Compound & Case & Method & Remark & Result \\
\hline
Ag–Sb–Se glass (7 at.% Ag, 35 at.% Sb and 58 at.% Se) & - & r²SCAN+rVV10 & a learned potential made the glass; this method failed its lab check; its conductivities tend to be low & Allen-Feldman thermal conductivity at 300 K 0.185 W/(m K); thermal diffusivity at 300 K 0.134 mm²/s \\
tin indium gallium oxide glass (Sn$_{0.72}$In$_{0.17}$Ga$_{0.11}$O$_{1.86}$) & - & r²SCAN with HSE06's shift & a learned potential made the glass & calculated Tauc gap 2.252 eV; refractive index at 633 nm 2.074 \\
amorphous C60H40 at 2.391 g/cm³ & - & r²SCAN+rVV10 & a learned potential made the glass; the glass is under strong stress; this method failed its lab check; its conductivities tend to be low & Allen-Feldman thermal conductivity (100 K) 0.400 W/(m K); Allen-Feldman thermal conductivity (150 K) 0.710 W/(m K); Allen-Feldman thermal conductivity (200 K) 1.00 W/(m K); Allen-Feldman thermal conductivity (250 K) 1.26 W/(m K); Allen-Feldman thermal conductivity (400 K) 1.82 W/(m K); Allen-Feldman thermal conductivity (500 K) 2.06 W/(m K) \\
Co–Hf–Sc–B glass (55 at.% Co, 18 at.% Hf, 5 at.% Sc and 22 at.% B) & - & r²SCAN & a learned potential made the glass & harmonic heat capacity (500 K) 0.340 J/(g K); harmonic heat capacity (600 K) 0.346 J/(g K) \\
Si$_{0.41}$B$_{0.29}$Ca$_{0.16}$Y$_{0.14}$O$_{x}$ glass & - & r²SCAN+rVV10 & a learned potential made the glass & density 2.847 g/cm³; Young's modulus 68.013 GPa; mean coordination of the cations 4.473; mean bond length 1.890 Å; formation energy -3.053 eV/atom \\
amorphous Ti69Nb19Bi12 oxide & - & r²SCAN+rVV10 & a learned potential made the glass & Cahill-Pohl minimum thermal conductivity at 300 K 1.0 W/(m K); Cahill-Pohl minimum thermal conductivity at high temperature 1.2 W/(m K); longitudinal speed of sound 5.49 km/s; transverse speed of sound 2.91 km/s \\
silicon-nitrogen glass (67 at.% Si and 33 at.% N, ρ = 2.565 g/cm³) & - & r²SCAN+rVV10 & a learned potential made the glass & Young's modulus 163.948 GPa; mean coordination 3.657; mean bond length 2.037 Å; formation energy -0.452 eV/atom; pressure -2.263 GPa \\
amorphous Si78B22 oxynitride with 16% N & - & r²SCAN+rVV10 & a learned potential made the glass & harmonic heat capacity (500 K) 1.01 J/(g K); harmonic heat capacity (600 K) 1.08 J/(g K) \\
Si-Zr-O-N glass (cation ratio Si:Zr = 76:24, N/(N+O) = 0.76) & - & r²SCAN with HSE06's shift & a learned potential made the glass & calculated Tauc gap 3.480 eV; refractive index at 633 nm 2.175 \\
amorphous Bi69Si16Nb15 oxide & - & r²SCAN+rVV10 & a learned potential made the glass & electronic dielectric constant 4.57; static dielectric constant 26.1 \\
Sn$_{0.29}$In$_{0.28}$Al$_{0.25}$Zn$_{0.18}$O$_{x}$ glass & - & r²SCAN+rVV10 & a learned potential made the glass & harmonic heat capacity (500 K) 0.513 J/(g K); harmonic heat capacity (600 K) 0.531 J/(g K) \\
Si$_{3}$N$_{4}$ glass & B in an interstitial position (B$_{\mathrm{i}}$), mean over sites & HSE06 & this method missed its lab check in oxides; a learned potential made the glass; only 2 of 6 sites gave a value & vertical level above valence band (charge +3 to +2) 3.05 eV; vertical level below conduction band (charge +3 to +2) 1.24 eV \\